TiN(100) (clean surface), reaction HfCp2Me2 → C12H15Hf* + H* (by C-H scission, with the H going to the surface's N; HfCp2Me2 = bis(cyclopentadienyl)dimethylhafnium), 1.16 nm² periodic slab model; r²SCAN+rVV10; q_B(reacting Ti, TS) from Bader charge analysis: 1.86 e; q_B(reacting N, TS) from Bader charge analysis: -1.73 e; q_B(reacting C, TS) from Bader charge analysis: -0.48 e; q_B(reacting H, TS) from Bader charge analysis: 0.32 e